crystal  system  theory  remark  result
reaction MoCp(CO)2(NO)* → MoCp(CO)(NO)* + CO* on Mo(321) precovered with 1.8 (Cp) per nm²  1.67 nm² cell  RPBE//rev-vdW-DF2  -  energy of the transition state relative to the gas-phase reactant -1.74 eV; energy of the transition state less that on the clean surface, both relative to the gas 1.07 eV
reaction (CH3)2NNH2* → N(CH3)2* + NH2* on Ru(0001) precovered with 1.9 (EtCp) per nm²  1.59 nm² cell  rev-vdW-DF2  this method missed its lab check on clean surfaces' barriers; any barrier to entering the layer is left out  energy of the transition state relative to the gas-phase reactant -0.90 eV